Calculations on the band of the C-C stretch of CH3 bonded to C (mixed with the wag of CH2 bonded to C and Si; one mode per cell) at the reacting site after the step N-H* + Si(nPr)Cl3 → N-Si(nPr)Cl2* + HCl on (0001)-oriented β-Si3N4 with 6.0 NH2 and 6.0 NH surface species per nm² (1.5 nm² per periodic cell) with GGA-PBEsol (remark: not checked against measurements; the product may have lower forms; rough, from few k-points) yield an in-plane IR intensity per cell (x + y) of 13 km/mol.

Calculations on the reaction CH3OH* → CH3* + OH* on Al-terminated Al3Ta(110) with optB88-vdW//rev-vdW-DF2 (remark: not checked against measurements) yield a ΔrE for separately adsorbed species of -1.67 eV.

Calculations on substitutional defect Na_Sn in an unsupported 1T-SnS2 sheet one monolayer thick with r2SCAN+rVV10 (remark: the same atoms are lower as another defect; a lower bound, as the guest's own compounds aren't counted; not checked against measurements) yield a ΔEf, neutral charge state, Sn-rich, Na supplied by bcc Na of 2.18 eV and a ΔEf, neutral charge state, S-rich, Na supplied by bcc Na of 0.80 eV.

With GGA-PBEsol, we obtain for the band of the symmetric C-H stretch of CH3 bonded to O (one mode per cell) at the reacting site after the step O-H* + Hf(MeCp)2Me(OMe) → O-Hf(MeCp)2(OMe)* + CH4 on hydroxylated α-Al2O3(0001) surface with 15.3 bridging OH groups per nm² (1.4 nm² per periodic cell) (remark: such values missed their lab check in r2SCAN+rVV10; the product may have lower forms) a harmonic wavenumber of 2854 cm^-1.

Calculations on the H-transfer step from adsorbed CH2C(O)CHCHCHCH to the Ir(211) surface, CH2C(O)CHCHCHCH* → CHCHCHCHC(CH)O* + H* with optB88-vdW//rev-vdW-DF2 (remark: not checked against measurements) yield a ΔrE for separately adsorbed species of -0.19 eV.

Calculations on vacancy-assisted diffusion of substitutional manganese on gold sites in gold [No. 225] (path: the lowest for long-range travel) with GGA-PBEsol (remark: a rival form or path lies close; this method missed its lab check) yield a migration volume (positive if pressure raises the barrier) of 3.3 Å^3, a strain derivative of the migration barrier for biaxial strain in the (111) plane (tensile positive), minimum over orientations of -27 meV/%, a rate of change of the diffusion barrier with equibiaxial tensile strain in the (111) plane, highest value over orientations of -18 meV/%, a lowest (signed) strain coefficient of the migration energy among orientations, under uniaxial tension along [100] of -51 meV/% and an upper limit over orientations of the slope of hopping barrier versus tensile strain, uniaxial loading along [100] of 21 meV/%.

With HSE06 on r2SCAN geometries, we obtain for an O atom (bonded to 2 Ga and 1 Zn; 2.40 Å from the defect) at an O vacancy holding one H (charge -1; as H on metal; the missing O was bonded to 1 In and 2 Ga; nearest metals Ga at 2.0 Å, In at 2.1 Å, Ga at 2.2 Å, Ga at 2.6 Å and Ga at 3.4 Å) in amorphous In-Ga-Zn oxide (In:Ga:Zn = 2:3:1) (remark: such values missed their lab check; a learned potential made the glass; it may ionize in a larger cell; metals trap two of the electrons, and in HSE06 such forms are almost never as stable as charge +1) a ¹⁷O quadrupole coupling constant (C_Q) of 5.19 MHz.

Calculations on gaseous SiPhF3 (name: trifluoro(phenyl)silane) with r2SCAN-D4//ωB97X-D3(BJ) (remark: not checked against measurements) yield a vertical ionization potential of 9.68 eV and an adiabatic IE of 9.37 eV.